Calculated properties

crystal, space group, theory, formation energy [eV/atom]
Ti2MoB6, P6/mmm, r2SCAN meta-GGA, -0.86
CsLiNpCl₆, P-31c, r2SCAN+rVV10, -2.25
Mo3Ir, Pm-3n, r2SCAN meta-GGA, -0.10
Pb₂(Se₂)(SeH)₂, P1, r2SCAN+rVV10, -0.28